{"formula": "low-density a-InGaZnO4 (ρ = 4.75 g/cm³)", "case": "Zn atom (bonded to 4 O; 3.12 Å from the defect) at an O vacancy (charge +2; the missing O was bonded to 1 In and 3 Zn; nearest metals In at 2.0 Å, Zn at 2.0 Å, Zn at 2.3 Å, Zn at 3.1 Å and Zn at 3.2 Å)", "xc": "HSE06 on r2SCAN geometries", "remark": "such values missed their lab check; a learned potential made the glass", "⁶⁷Zn NMR quadrupolar coupling parameter C_Q [MHz]": 8.0}